Calculated properties

Within scalar-relativistic MP2, a pair of neutral Ar atoms in vacuum (lowest electronic state found, relative to the separated-atom limit) (remark: the same calculation in r2SCAN missed its lab check on noble gases' repulsion below 80 eV) is found to have a V(r = 0.5 Å) of 782.6 eV, a V(r = 0.6 Å) of 483.9 eV, a V(r = 0.7 Å) of 322.8 eV, a V(r = 0.8 Å) of 216.0 eV, a V(r = 0.9 Å) of 143.4 eV and a V(r = 1.1 Å) of 64.85 eV.